compound & symmetry & functional & result \\
\hline
Au₅IrMg₆ & Cmmm, No. 65 & r2SCAN meta-GGA & interband contribution to ε2 at 3 eV 6.5; interband contribution to ε2 at 5 eV 2.9 \\
Pd₈Pt₂Te & C2/m, No. 12 & r2SCAN meta-GGA & g(EF) 1.05 per eV per atom \\
BrI₂Ru & Ama2, No. 40 & HSE06 hybrid DFT & theoretical VBM–CBM gap 0.54 eV \\
Ba₂CuO₆U & I4/mmm, No. 139 & r2SCAN meta-GGA & density-of-states mass of conduction electrons 30 m0; effective density of states in the conduction band at 300 K 4.1e+21 per cm³; energy offset of the next same-spin conduction band 0.01 eV; hole mass 1.4 m0; effective hole mass for density of states calculations 4.3 m0; effective DOS Nv (T = 300 K) 2.2e+20 per cm³ \\
Hf4Mn3Rh & P2/m & r2SCAN meta-GGA & closest Hf–Mn contact distance 2.76 Å; closest Hf–Rh contact distance 2.79 Å \\
CsPdH & Cmcm & HSE06 hybrid DFT & theoretical VBM–CBM gap 2.19 eV \\
K3Ce2ZrSe6 & C2/m & r2SCAN+rVV10 & density-of-states mass of conduction electrons 1.5 m0; effective density of states in the conduction band at 300 K 4.5e+19 per cm³; energy offset of the next same-spin conduction band 0.11 eV; hole mass 5.2 m0; effective hole mass for density of states calculations 9.5 m0; effective DOS Nv (T = 300 K) 7.4e+20 per cm³ \\
FeSi₂Y & P2₁/m, No. 11 & r2SCAN meta-GGA & largest local spin moment inside an integration sphere 0.84 Bohr magnetons \\